formula & space group & functional & index of refraction for a-polarized light & refractive index for light polarized along the b axis & refractive index nc (E ∥ c) \\
\hline
orthorhombic NH4TiOF3 & Pma2, no. 28 & r2SCAN & 2.070 & 1.628 & 1.614 \\
orthorhombic ordered Mg0.5Cd0.5Se & Pmc21, no. 26 & r2SCAN & 2.262 & 2.253 & 2.273 \\